First-principles data

Compound	Symmetry	System	Method	Remark	Theoretical VBM–CBM gap [eV]
ordered AlP0.2As0.8	No. 119	-	evGW0@PBEsol	-	1.88
Sn3S2Se4	No. 164	same cell size and shape as Zr3S2Se4	DFT-HSE06	-	1.31
InTaO4	No. 12	-	HSE03	-	5.13
ordered In0.5Al0.5P0.5As0.5	No. 25	-	DFT-r2SCAN	-	1.49
CoAuNi	No. 107	-	DFT-HSE06	doubtful: the cell isn't fully relaxed	0.00
half-Heusler TiPtGe	No. 216	+1.6% biaxial (001) strain at constant perpendicular cell length	AM05	-	0.80
LaCuGa6	P4/mmm	on the lattice of LaAgGa6	DFT-HSE06	-	0.00
Mg3Zn3S2Se4	No. 8	-	v2-sregTM	-	2.32
Al2TeSeAt2	P-1	-	HSE06+D3(BJ)	-	1.94
WZrGe2	No. 187	-	DFT-PBEsol	-	0.00
Sn6SSe4Te	P3m1	on the lattice of Ge6SSe4Te	TPSSh	doubtful: so small a gap may close between the k-points	0.06
InGa3P3Sb	R3m	-	r²SCAN+D4+SOC	-	0.00
Sc3Pd2Ni	P4/mmm	-	DFT-HSE06	-	0.00
ordered Hf1.5Ti0.5Pd	No. 99	-	HSE12s	-	0.00
KPtO6I	No. 149	(11-20) biaxial strain, ε = -0.75%	DFT-PBEsol	-	2.00
La2Rh	No. 164	-	SCAN	-	0.00